Computed values

At the r²SCANh level, Cu<sub>2</sub>AuI<sub>3</sub> (space group P3m1) (+2.4% uniaxial strain along [11-20]) shows a calculated E<sub>gap</sub> of 1.6 eV.

According to PW91, a two-dimensional structure of PtSnZr<sub>2</sub>Te<sub>8</sub> has a calculated E<sub>gap</sub> of 0.0 eV.

At the LDA (VWN) level, W<sub>4</sub>TaCN<sub>4</sub> (space group P-6m2) (+3% biaxial strain in the (0001) plane) shows a calculated E<sub>gap</sub> of 0.0 eV.

At the revTPSS level, ordered Sn<sub>0.5</sub>Ge<sub>0.5</sub>Se (space group R-3m) shows a calculated E<sub>gap</sub> of 0.0 eV.

At the LDA (VWN) level, NiFeB (space group Ima2) (+3.6% biaxial strain in the (001) plane, other dimensions held) shows a calculated E<sub>gap</sub> of 0.0 eV.

According to GGA-PBE, LaBi5Al2O12 (space group Cm) has a calculated E<sub>gap</sub> of 2.6 eV.

According to DFT-LDA, a two-dimensional structure of BiSbSe<sub>3</sub> (+2% biaxial strain in its plane) has a calculated E<sub>gap</sub> of 0.4 eV.

At the HSE06@PBE level, Mg2ZnSe2S (space group Cmc21) (on the lattice of Mg2CdSe2S) shows a calculated E<sub>gap</sub> of 3.1 eV.